| crystal | symmetry | theory | result |
|---|---|---|---|
| trigonal PbTa2O6 (lead tantalum oxide) | P-31m, trigonal | PET-OMAD-S (machine-learned potential) | volume per atom 14.4 Å³/atom |
| Ca3MgGe2 | Pn-3m | GGA-PBEsol | polycrystalline transverse sound velocity 2.602 km s⁻¹; θD from elastic constants 284.0 K |